{"formula": "AcAg2BS4", "sg": "I222", "xc": "r²SCAN", "cell volume per atom [Å³/atom]": 20.2}
{"formula": "Rh₂Pt", "sg": "#71", "xc": "HSE06", "remark": "without LO-TO splitting", "highest Γ-point phonon frequency [cm^-1]": 187}
{"formula": "Ga2Al2P3Sb", "sg": "P3m1", "xc": "SevenNet-0 (machine-learned potential)", "elastic stiffness c44 [GPa]": 21.30, "VRH Poisson's ratio": 0.334, "hardness (Vickers, empirical estimate) [GPa]": 3.897, "vL (polycrystal) [km/s]": 5.261, "polycrystalline shear wave velocity [km/s]": 2.624, "Debye temperature ΘD from the average sound velocity [K]": 310.0}
{"formula": "Cs₂AgI", "sg": "#123", "xc": "r²SCAN", "remark": "doubtful", "effective mass of electrons [mₑ]": 0.44}
{"formula": "GaAl2N3", "sg": "Imm2", "case": "+1.5% uniaxial strain along [001]", "xc": "PBEsol", "remark": "without LO-TO splitting", "highest Γ-point phonon frequency [cm^-1]": 714}
{"formula": "ordered Ba₂ZnSb₁.₅P₀.₅", "sg": "#8", "xc": "MACE-MPA-0 (machine-learned potential)", "cell volume per atom [Å³/atom]": 34.5}
{"formula": "Ir₂AgZn₃", "sg": "#65", "xc": "HISS", "lowest ω_opt(Γ) (< 0 if imaginary) [cm^-1]": 67.55}
{"formula": "InAlGa2Sb4", "sg": "Amm2", "xc": "PET-OMAD-S (machine-learned potential)", "remark": "without LO-TO splitting", "highest Γ-point phonon frequency [cm^-1]": 309}
{"formula": "ordered Nb₃Te₀.₅Se₀.₅", "sg": "#200", "xc": "HSE06", "formation energy [eV/atom]": -0.28}
{"formula": "NaInTiF₆", "sg": "#149", "xc": "r²SCAN", "formation energy [eV/atom]": -3.15}
{"formula": "Cu₂HgPbSe₂Te₂", "sg": "#42", "xc": "PBEsol", "Debye temperature ΘD from the average sound velocity [K]": 164.5}
{"formula": "ordered ZnGe₀.₅Si₀.₅N₂", "sg": "#121", "case": "uniaxially strained by -1% along [001]", "xc": "r²SCAN", "cell volume per atom [Å³/atom]": 10.7}
{"formula": "rock-salt barium monotelluride", "sg": "#225", "case": "under biaxial strain of +3% in the (110) plane, other dimensions fixed", "xc": "rev-vdW-DF2", "lowest ω_opt(Γ) (< 0 if imaginary) [cm^-1]": 76.34}
{"formula": "CaLa₂Zn", "sg": "#99", "xc": "SCAN", "DOS near EF (about ±0.2 eV) [states/eV per atom]": 1.157, "mean Fermi speed [10⁵ m/s]": 2.830}
{"formula": "ZrSn₃S₈", "sg": "#166", "xc": "r2SCAN+D3(BJ)", "formation energy [eV/atom]": -0.86}
{"formula": "Hf₃RuGa₂", "sg": "#123", "xc": "LDA", "DOS near EF (about ±0.2 eV) [states/eV per atom]": 0.710}
{"formula": "ScPO₃", "sg": "#160", "xc": "SevenNet-0 (machine-learned potential)", "cell volume per atom [Å³/atom]": 14.5}
{"formula": "Al₂CS", "sg": "#115", "xc": "PBEsol", "hole conductivity effective mass (directional harmonic mean) [mₑ]": 0.453, "VRH shear modulus G [GPa]": 66.44, "VRH Young's modulus [GPa]": 167.8, "elastic stiffness c11 [GPa]": 245.6, "elastic stiffness c12 [GPa]": 26.12}
{"formula": "ordered Mg₀.₅Cd₀.₅S₀.₂₅Se₀.₅Te₀.₂₅", "sg": "#38", "xc": "r²SCAN", "hole conductivity effective mass (directional harmonic mean) [mₑ]": 0.415, "VRH shear modulus G [GPa]": 16.10, "VRH Young's modulus [GPa]": 43.45, "VRH Poisson's ratio": 0.349, "vL (polycrystal) [km/s]": 4.002}
{"formula": "CaAu₂AgZn₂", "sg": "#164", "case": "-2% biaxial strain parallel to (0001)", "xc": "r²SCAN", "DOS near EF (about ±0.2 eV) [states/eV per atom]": 0.369, "E_strain [meV atom⁻¹]": 8.526, "mean in-plane stress σ∥ (positive = tensile) [GPa]": -3.593}
{"formula": "TiWInC", "sg": "P-6m2", "xc": "HSE06", "cell volume per atom [Å³/atom]": 14.5}
{"formula": "Ag₂CuTaTe₄", "sg": "#111", "case": "under 3 GPa pressure", "xc": "HSE06", "calculated minimum direct band gap [eV]": 2.228}
{"formula": "ordered Cd₀.₅Hg₀.₅Se₀.₅Te₀.₅", "sg": "#160", "case": "+3% biaxial strain parallel to (0001)", "xc": "Stillinger-Weber (force field)", "E_strain [meV atom⁻¹]": 14.09, "mean in-plane stress σ∥ (positive = tensile) [GPa]": 2.379}
{"formula": "Sc3TaN4", "sg": "Cmmm", "xc": "HSE06", "DOS near EF (about ±0.2 eV) [states/eV per atom]": 0.183}